| formula | space group | system | functional | result |
|---|---|---|---|---|
| Pb₆S₅Se | C2/m | pressurized to 2 GPa | r²SCAN | largest Pb–ligand distance in the first coordination shell 3.020 angstrom; (V − V_0)/V_0 -3.235 % |
| PtNi₃Ge₄ | Pm | - | GGA-PBEsol | ΔH_f -0.4 eV atom⁻¹ |